Simulation summary

DFT (r2SCAN) predicts that ZrTiZnN [#63] has an E_form of -1.2 eV/atom. DFT (r2SCAN) gives a perovskite potassium magnesium fluoride(310) slab [#221] a surface energy of 0.8 J/m^2. DFT (r2SCAN) predicts that a UCoNi(101) slab [#74] has a carbon adsorption energy calculated with the r²SCAN functional of 1.655 eV. DFT (r2SCAN) predicts that the (100) facet of metacinnabar (mercury sulfide) has a surface energy of 0.2 J/m^2. DFT (r2SCAN) gives a Ce2Ni21B6(311) slab [#225] (spin-paired calculation) a surface energy of 2.2 J/m^2. DFT (r2SCAN) predicts that CdGaSbTe [#160] has a ρ of 5.62 g/cm3, an energy relative to the most stable decomposition products of 44 meV per atom and an atomization energy per atom of 2.54 eV/atom. r2SCAN+rVV10 gives LaSeS5 [P1] an atomic volume of 26 A^3/atom. DFT (r2SCAN) gives Sc7CrHf16N16 [#69] a maximum atomic magnetic moment μ_max of 2.56 μB, a net magnetization of 0.00 T, an abs((N_↑ − N_↓)/(N_↑ + N_↓)) at E_F of 0.00 % and an energetic preference for ferromagnetism over the lowest-lying alternative ordering of -27 meV per magnetic atom.